Within r2SCAN+rVV10, monoclinic Ca2SnGeSe4 (P2/m, #10) is found to have a splitting of the top two valence bands of 1.03 eV.
Within r2SCAN+rVV10, monoclinic C8H24Cl2N4 (P2_1/c, #14) is found to have a splitting of the top two valence bands of 0.00 eV.
Within r2SCAN+rVV10, tetragonal FrI2F (P4/mmm, #123) is found to have a splitting of the top two valence bands of 0.19 eV.
cubic Rb4CdU3O12 (Im-3m, #229) was studied in r2SCAN meta-GGA, where its splitting of the top two valence bands equals 0.00 eV.
CuScSnTe2Se (Cmcm) was studied in r2SCAN meta-GGA, where its splitting of the top two valence bands equals 0.02 eV.
monoclinic CoAsP (P2_1/c, #14) was studied in r2SCAN meta-GGA, where its splitting of the top two valence bands equals 0.44 eV.
monoclinic LiTl3Zr2S6 (C2/m, #12) was studied in r2SCAN meta-GGA, where its splitting of the top two valence bands equals 0.91 eV.
orthorhombic NaAlOSe (Pmc2_1, #26) was studied in r2SCAN meta-GGA, where its splitting of the top two valence bands equals 0.00 eV.
monoclinic Tl6Br5F (C2/m, #12) was studied in r2SCAN+rVV10, where its splitting of the top two valence bands equals 0.41 eV.
Within r2SCAN meta-GGA, NbO2F (Amm2) is found to have a splitting of the top two valence bands of 0.38 eV.
Within r2SCAN+rVV10, orthorhombic CsK2CdCl5 (Immm, #71) is found to have a splitting of the top two valence bands of 0.09 eV.
C24H28N2 (P-1) was studied in r2SCAN+rVV10, where its splitting of the top two valence bands equals 0.40 eV.